{"compound": "NaGeCl₃", "space_group": "R3c", "system": "+2.25% (0001) biaxial strain", "method": "DD-r2SCANH", "calculated bandgap [eV]": 6.7}
{"compound": "CsAgPo", "space_group": "P4/nmm", "system": "+2% biaxial strain in the (001) plane", "method": "DFT (PBEsol)", "remark": "without LO-TO splitting", "highest-frequency Γ mode without LO–TO splitting [cm-1]": 89}
{"compound": "La6BiO12", "space_group": "R-3", "method": "DFT (r2SCAN)", "a [Å]": 10.46, "unit-cell parameter c [Å]": 9.963, "theoretical density [g/cm^3]": 6.511, "mean NN distance [Å]": 2.274}
{"compound": "IrTeS₂", "space_group": "C2/m", "method": "DFT-LDA", "near-Fermi-level density of states (DOS, window half-width ≈ 0.4 eV) [states/eV per atom]": 0.303}
{"compound": "AlInZn₃S₆", "space_group": "R3m", "method": "r2SCAN+D3(BJ)", "remark": "doubtful: the gap is so narrow that the bands may be inverted", "hole eff. mass (directional harmonic avg.) [mₑ]": 0.342}
{"compound": "SnAlTe₃", "space_group": "P-31m", "system": "+2% (0001) biaxial strain", "method": "r2SCAN+rVV10", "lowest optical-branch frequency at the BZ center (negative for an imaginary mode) [cm-1]": 34.02}
{"compound": "MoNbZrN₃", "space_group": "P6₃22", "method": "HISS", "near-Fermi-level density of states (DOS, window half-width ≈ 0.4 eV) [states/eV per atom]": 0.214}
{"compound": "TiHf₂Te₆", "space_group": "R-3", "method": "mBEEF", "remark": "doubtful: it includes the strain energy of another functional's geometry", "heat of formation [eV per atom]": -0.8}
{"compound": "CrV₃Zr₂", "space_group": "R-3m", "method": "AM05", "near-Fermi-level density of states (DOS, window half-width ≈ 0.2 eV) [states/eV per atom]": 1.489}
{"compound": "PdNi₃Ru₄P₄", "space_group": "P-43m", "method": "LAK", "remark": "doubtful: it includes the strain energy of another functional's geometry", "mixing energy relative to RuPdP and RuNiP in the F-43m structure [meV/atom]": 16.00}
{"compound": "Bi₂OSeCl₂", "space_group": "Cm", "method": "optPBE-vdW", "mean atomic volume [Å^3/atom]": 26}
{"compound": "Cu₂NiMn", "space_group": "I4/mmm", "system": "constrained to the MnPtCu₂ lattice", "method": "hybrid DFT (HSE06)", "lowest optical-branch frequency at the BZ center (negative for an imaginary mode) [cm-1]": 137.0}
{"compound": "In₃CuP₂S₂", "space_group": "P-4m2", "method": "DFT (PBEsol)", "remark": "without LO-TO splitting", "highest-frequency Γ mode without LO–TO splitting [cm-1]": 336}
{"compound": "TiHf₂Se₃Te₃", "space_group": "P3m1", "system": "under uniaxial strain of +4.5% in the [11-20] direction", "method": "r2SCAN+D3(BJ)+SOC", "near-Fermi-level density of states (DOS, window half-width ≈ 0.2 eV) [states/eV per atom]": 0.216}
{"compound": "Zn2Cd4SeTe5", "space_group": "P3m1", "system": "+3% biaxial strain in the (0001) plane, other dimensions held", "method": "DFT (r2SCAN)", "lowest optical-branch frequency at the BZ center (negative for an imaginary mode) [cm-1]": 21.65}
{"compound": "AlPGeS", "space_group": "P3m1", "method": "optB88-vdW", "remark": "without LO-TO splitting", "highest-frequency Γ mode without LO–TO splitting [cm-1]": 428}
{"compound": "LaNi4Si", "space_group": "Cmmm", "method": "DFT (r2SCAN)", "electron-phonon coupling constant λ": 0.352, "electron mean free path at 300 K [nm]": 5.104}
{"compound": "CoIrRuNb", "space_group": "Pmmm", "method": "MACE-MPA-0 (machine-learned potential)", "Hill-averaged shear modulus G_H [GPa]": 126.4, "VRH Young's modulus [GPa]": 329.6, "Poisson's ratio (Voigt–Reuss–Hill average)": 0.304, "longitudinal sound speed in the polycrystalline material [km/s]": 5.858, "transverse acoustic velocity v_T in polycrystalline form [km/s]": 3.108, "θ_D^el [K]": 427.8}
{"compound": "Na₃Cs₃H₄F₂", "space_group": "Amm2", "method": "vdW-DF2", "calculated bandgap [eV]": 1.8}
{"compound": "Ir7Rh", "space_group": "Fm-3m", "method": "PET-OMat-S (machine-learned potential)", "Hill-averaged shear modulus G_H [GPa]": 203.5, "VRH Young's modulus [GPa]": 504.7, "elastic tensor component C11 [GPa]": 536.8, "elastic tensor component C12 [GPa]": 216.7, "elastic tensor component C44 [GPa]": 239.0, "Poisson's ratio (Voigt–Reuss–Hill average)": 0.240}
{"compound": "VTi₂Si₃", "space_group": "Amm2", "method": "hybrid DFT (HSE06)", "remark": "without LO-TO splitting", "highest-frequency Γ mode without LO–TO splitting [cm-1]": 423}
{"compound": "CsCd2GaSe4", "space_group": "I-42m", "method": "TM", "calculated bandgap [eV]": 0.2}
{"compound": "ZrRb₂Cl₂Br₄", "space_group": "C2/m", "system": "+2% axial strain along [010] at fixed cross-section", "method": "DFT-LDA", "calculated bandgap [eV]": 2.8}
{"compound": "CsFr₃At₄", "space_group": "Im-3m", "method": "DFT (PBEsol)", "longitudinal sound speed in the polycrystalline material [km/s]": 1.788, "transverse acoustic velocity v_T in polycrystalline form [km/s]": 1.035, "θ_D^el [K]": 92.46}
{"compound": "ZnTi₄SiC₂", "space_group": "P-6m2", "method": "DFT (PBEsol)", "elastic tensor component C33 [GPa]": 276.2, "elastic tensor component C44 [GPa]": 85.56, "Poisson's ratio (Voigt–Reuss–Hill average)": 0.233, "longitudinal sound speed in the polycrystalline material [km/s]": 7.576, "transverse acoustic velocity v_T in polycrystalline form [km/s]": 4.471, "θ_D^el [K]": 627.4}
{"compound": "InCu₂Ag", "space_group": "Ama2", "method": "hybrid DFT (HSE06)", "remark": "doubtful: it includes the strain energy of another functional's geometry", "heat of formation [eV per atom]": 0.0}
{"compound": "tetrapalladium sulfide", "space_group": "P-42₁c", "system": "under uniaxial strain of +2% in the [110] direction", "method": "r2SCAN+D3(BJ)", "mean atomic volume [Å^3/atom]": 15}
{"compound": "K₄H₃F", "space_group": "I4/mmm", "system": "under 6 GPa pressure", "method": "DFT (PBEsol)", "total (electronic + ionic) dielectric constant": 5}
{"compound": "WVGe₂Si₂", "space_group": "P4mm", "method": "DFT (r2SCAN)", "resistivity ρ at 300 K [micro-ohm cm]": 19}
{"compound": "LaBa₃", "space_group": "P4/mmm", "method": "hybrid DFT (HSE06)", "calculated bandgap [eV]": 0.0}
{"compound": "Ga₂CuAuO₄", "space_group": "P-6m2", "system": "under 4 GPa pressure", "method": "hybrid DFT (HSE06)", "a [Å]": 2.970, "unit-cell parameter c [Å]": 11.79, "theoretical density [g/cm^3]": 8.555, "mean NN distance [Å]": 1.938, "shortest bond length from O to its first coordination sphere [Å]": 1.842, "distance from oxygen to the furthest atom in its first coordination sphere [Å]": 2.068}
{"compound": "Sn₂Ir", "space_group": "Fm-3m", "method": "hybrid DFT (HSE06)", "remark": "doubtful: it includes the strain energy of another functional's geometry", "heat of formation [eV per atom]": -0.4}